Simulation summary

Task: estimate the PET-OMat-S (machine-learned potential) result for the point defect Zn_Al in AlB2 (P6/mmm) (on 1 of 18 sublattice sites).
Answer: substitution energy 0.88 eV

Task: estimate the DFT-LDA result for the point defect Bi_Si (site 4 of 4) in TiSiC2 (P3m1) (on 1 of 12 sublattice sites) (remark: doubtful: it includes the strain energy of another functional's geometry).
Answer: substitution energy 4.07 eV

Task: estimate the PBE+D3(BJ) result for Sn substituting for In (site 3 of 3) in In3Ga2AlSb6 (P3m1) (1 in 9) (remark: doubtful: it includes the strain energy of another functional's geometry).
Answer: substitution energy 0.50 eV

Q: What does GGA-PBE give for Hg substituting for In in Ga2InN3 (P3m1) (1 in 4) (remark: doubtful: it includes the strain energy of another functional's geometry)?
A: The substitution energy is 3.04 eV.

Task: estimate the RPBE result for the point defect Br_Te (site 1 of 3) in a sheet of ordered Sb2S1.5Te1.5 (on 1 of 6 sublattice sites) (remark: doubtful: it includes the strain energy of another functional's geometry).
Answer: substitution energy -0.12 eV

Q: What does GGA-PBEsol give for the point defect Sb_Al in YRu3Al2 (P6/mmm) (on 1 of 12 sublattice sites)?
A: The substitution energy is 0.45 eV.

Task: estimate the GGA-PBE result for the point defect Ag_Cd in β-H2CdO2 (ε_biaxial = +1%, strain plane (0001) in the ordered-cell basis, doping level 1/6) (remark: doubtful: it includes the strain energy of another functional's geometry).
Answer: substitution energy 2.80 eV

Task: estimate the GGA-PBE result for O substituting for N (site 1 of 2) in Hf4CN2 (I-4m2) (1 in 10) (remark: doubtful: it includes the strain energy of another functional's geometry).
Answer: substitution energy -1.59 eV

Task: estimate the GGA-PBEsol result for the point defect Ag_Au (next to 5 In and 3 Sb) in Au2In3Sb (R3m) (on 1 of 8 sublattice sites).
Answer: substitution energy 0.50 eV

Task: estimate the r²SCAN result for the point defect Si_Ga (site 1 of 2) in ordered Ga0.25Al0.75N (Cm) (on 1 of 4 sublattice sites).
Answer: substitution energy 1.50 eV

Task: estimate the GGA-PBEsol result for the point defect Sb_Mo (site 2 of 2) in δ3-MoN (on 1 of 16 sublattice sites).
Answer: substitution energy 5.72 eV

Q: What does AM05 give for Si substituting for Ti in rutile TiO2 (P42/mnm) (1 in 8) (remark: doubtful: it includes the strain energy of another functional's geometry)?
A: The substitution energy is 1.45 eV.